First-principles data

optB88-vdW predicts that monoclinic PtSnSeS₂ in C2/m (-1.5% biaxial strain in the (010) plane) has an E(ε) − E(0) of 1.793 meV/atom and an average in-plane stress (σ_xx + σ_yy)/2 (tensile > 0) of -0.770 GPa.
vdW-DF2 predicts that orthorhombic CdSn₃O₄ in Amm2 (+2% biaxial strain in the (001) plane) has an E(ε) − E(0) of 5.111 meV/atom and an average in-plane stress (σ_xx + σ_yy)/2 (tensile > 0) of 1.907 GPa.
PBEsol gives orthorhombic BaCa₃S₄ in Cmmm (+4.5% shear strain between [001] and [100]) an E(ε) − E(0) of 8.099 meV/atom and a shear stress component of 2.342 GPa.
r²SCAN+D3(BJ) gives orthorhombic Tl₂O₂ClI in Pmm2 (+2.4% biaxial strain in the (001) plane) an E(ε) − E(0) of 9.156 meV/atom and an average in-plane stress (σ_xx + σ_yy)/2 (tensile > 0) of 2.558 GPa.
PET-OMat-S+D3(BJ) (machine-learned potential) gives HfZrTiS6 in P3m1 (+1.5% uniaxial strain along [11-20], other dimensions held) an E(ε) − E(0) of 1.933 meV/atom and an axial stress under uniaxial loading (tensile positive) of 2.010 GPa.
PBEsol predicts that Cs2RbTlPd2S4 in Cm (+1.12% shear strain between [001] and [010]) has an E(ε) − E(0) of 0.254 meV/atom and a shear stress component of 0.270 GPa.
PET-OMAD-S (machine-learned potential) gives trigonal Hg₂Zn₄S₃Se₃ in P3m1 (-1% uniaxial strain along [0001]) an E(ε) − E(0) of 0.642 meV/atom and an axial stress under uniaxial loading (tensile positive) of -0.908 GPa.
PBEsol gives SnSi7 in R3 (+1.5% biaxial strain in the (0001) plane) an E(ε) − E(0) of 4.028 meV/atom and an average in-plane stress (σ_xx + σ_yy)/2 (tensile > 0) of 2.262 GPa.